Computed values

Within r2SCAN, the NiSi/Si(100) interface is found to have an interface energy of 1.37 J/m². antimony replacing silicon at the interface between ScSi(010) and Si(001) (1.69×10¹⁴ atoms/cm²) was studied in r2SCAN (remark: a lone dopant may differ; an idealized interface; this method failed its lab check), where its segregation energy (from the interior of ScSi) equals -0.33 eV and its partition energy (inside ScSi less inside Si) equals -0.74 eV. InSe on PtTeS was studied in r2SCAN+rVV10, where its binding energy equals 13.76 meV/Å², its spacing equals 3.312 Å and its interface dipole equals -0.197 eV. the Ir₂Si/c-BN(001) interface was studied in r2SCAN, where its interface energy equals 3.83 J/m². Within r2SCAN+rVV10, a GaP(110)/Si₃Ge(112) [diamond structure (110)] stack is found to have a work of separation of 2.68 J/m², a shortest distance across of 2.28 Å and an interface dipole of -0.11 eV. C-for-Si substitution at the abrupt interface of SiO₂ with (111)-oriented Si (1.95×10¹⁴ atoms/cm²) was studied in r2SCAN (remark: energies inside the oxide are probably several eV too high; an idealized interface; this method failed its lab check), where its energy relative to the main interface site (in place of Si, in the interior of Si) equals 0.89 eV, its energy relative to the main interface site (in place of Si, in the sixth atomic layer of Si) equals 0.79 eV, its energy relative to the main interface site (in place of Si, in the third atomic layer of Si) equals 0.64 eV, its energy relative to the main interface site (in place of Si, in the second atomic layer of Si) equals 0.00 eV, its energy relative to the main interface site (in place of Si, in the first atomic layer of Si) equals 2.55 eV and its energy relative to the main interface site (as an interstitial, in the interior of SiO2) equals 3.58 eV. Within r2SCAN+rVV10, Cmcm TiSi2(010) on I4mm BaSrTi2O6(110) [perovskite (100)] (remark: this method failed a lab check: work of separation) is found to have a work of separation of 2.05 J/m². Within r2SCAN, the interface between crystalline HfAlN₂ and ZrO₂, with 2 O/nm² at the interface (remark: a learned potential made the glass; this method failed its lab check) is found to have an effective work function of 3.632 eV. the Y₃Si₅/Si(100) interface, with Ca segregation was studied in r2SCAN, where its interface energy equals 0.68 J/m². a BaZrO₃(110)/CoSi₂(110) stack was studied in r2SCAN+rVV10 (remark: this method missed its lab check), where its static permittivity of the film's bulk crystal along the normal equals 50.1 and its electronic permittivity of the film's bulk crystal along the normal equals 4.51. Within HSE06 with spin–orbit coupling, the InAs₀.₈₇₅Sb₀.₁₂₅–In₀.₆₂₅Al₀.₃₇₅As heterointerface, strained to InAs₀.₆₂₅P₀.₃₇₅ (001) is found to have an electron barrier from the first layer into the second of 0.485 eV, a hole barrier from the first layer into the second of 0.368 eV, a calculated first layer's gap of 0.138 eV and a calculated second layer's gap of 0.990 eV. Within HSE06 with spin–orbit coupling, Al0.875Ga0.125As0.9375P0.0625/Si0.03125Ge0.96875 on Ge(110) is found to have a hole barrier from the first layer into the second of -1.191 eV, a calculated first layer's gap of 1.982 eV and a calculated second layer's gap of 0.724 eV. a HoHg(100)/BaTiF₆(10-10) Schottky contact was studied in r2SCAN+rVV10 with HSE06 band edges (remark: this method failed a lab check: a barrier's change between two metals on one substrate; 4f levels left out), where its electron barrier equals 0.45 eV and its hole barrier equals 6.19 eV. Within dielectric-dependent PBE0, an Er₀.₆La₀.₄O₁.₅/4H-SiC gate stack (remark: a learned potential made the glass; 4f levels left out) is found to have a calculated insulator gap of 5.448 eV. Fddd TiSi2(001) on P63mc CdS(0001)A was studied in r2SCAN+rVV10, where its shortest distance across equals 2.20 Å and its interface dipole equals -1.13 eV. the ZrNi₂Ga/3C-SiC(110) interface was studied in r2SCAN with HSE06 band edges (remark: this method failed its lab check), where its electron barrier equals 0.47 eV and its hole barrier equals 1.75 eV. Within r2SCAN+rVV10, Im-3m Ta(110) on R3c LiNbO3(11-20) is found to have a shortest distance across of 1.93 Å and an interface dipole of 0.76 eV. Within dielectric-dependent PBE0, a Ti₀.₆Zr₀.₄O₂/GaN gate stack (remark: a learned potential made the glass) is found to have a calculated insulator gap of 4.969 eV. Within r2SCAN with hybrid band edges, a La₀.₆Ta₀.₄O₁.₉/MoS₂ monolayer gate stack (remark: a learned potential made the glass; this method failed its lab check) is found to have an electron barrier of 3.20 eV and a hole barrier of 0.585 eV. Within r2SCAN+rVV10, Rh(111) bonded to TiSi₂(001) (C49 structure) (remark: this method failed its lab check) is found to have a work of separation of 4.85 J/m², a work of adhesion (at most twice the metal's surface energy) of 4.85 J/m² and a contact angle of 35 degrees. a hexagonal BN(0001)/TiN(100) stack was studied in r2SCAN+rVV10 (remark: this method missed its lab check), where its electronic permittivity of the film along the normal equals 2.73. CuAu(101) bonded to GeO₂(110) (rutile structure) was studied in r2SCAN+rVV10 with HSE06 band edges, where its electron barrier equals 0.37 eV. an YNi₂(111)/Ag₂SeO₄(001) Schottky contact was studied in r2SCAN+rVV10 with HSE06 band edges (remark: this method failed a lab check: a barrier's change between two metals on one substrate), where its electron barrier equals -0.13 eV and its hole barrier equals 2.16 eV. Within r2SCAN+rVV10, a BaF₂(111)/MoSe₂ monolayer stack (remark: an idealized interface; this method failed its lab check) is found to have an inverse interface capacitance with frozen ions of 8.7 m²/F and an added equivalent oxide thickness with frozen ions of 3.0 Å. Within r2SCAN+rVV10, a HfTe₂(0001)/Sr₃SiO₅(100) stack (remark: this method failed a lab check: work of separation) is found to have a work of separation of 0.34 J/m². Within HSE06 with spin–orbit coupling, the In₀.₅Al₀.₀₆₂₅Ga₀.₄₃₇₅As₀.₈₁₂₅Sb₀.₁₈₇₅–In₀.₁₂₅Al₀.₈₇₅As₀.₈₁₂₅Sb₀.₁₈₇₅ heterointerface, strained to InP (001) is found to have an electron barrier from the first layer into the second of 0.681 eV, a hole barrier from the first layer into the second of 0.390 eV, a calculated first layer's gap of 0.556 eV and a calculated second layer's gap of 1.628 eV. Within r2SCAN+rVV10, Nb(110) bonded to LaOBr(001) (matlockite type) (remark: this method failed a lab check: a work of adhesion's change between two substrates) is found to have a work of separation of 0.57 J/m², a work of adhesion (at most twice the metal's surface energy) of 0.57 J/m² and a contact angle of 140 degrees. Within a dielectric-dependent hybrid with spin–orbit coupling, KTa0.75Nb0.25O3/Ba0.5Pb0.5SnO3 on PrScO3(001) (remark: this method failed a lab check: barrier for electrons) is found to have an electron barrier from the first layer into the second of -0.173 eV. the Cu/BAs(110) interface was studied in r2SCAN with HSE06 band edges (remark: this method failed a lab check: a barrier's change between two contacts on one III–V crystal; this method failed a lab check: a barrier's change between two nitrides or other such compounds on Si or Ge), where its electron barrier equals 1.46 eV and its hole barrier equals 0.30 eV. Within r2SCAN+rVV10, La(001) bonded to BN(0001) (layered boron nitride structure) is found to have a spacing of 3.34 Å. Ir(111) bonded to Nb₂O₅(111) (B-type pentoxide type) was studied in r2SCAN+rVV10 with HSE06 band edges, where its electron barrier equals 0.87 eV. Within r2SCAN+rVV10, Pb(001) bonded to NiSi(210) (MnP type) is found to have a work of separation of 1.51 J/m², a work of adhesion (at most twice the metal's surface energy) of 0.93 J/m², a contact angle of 0 degrees and a spacing of 1.88 Å.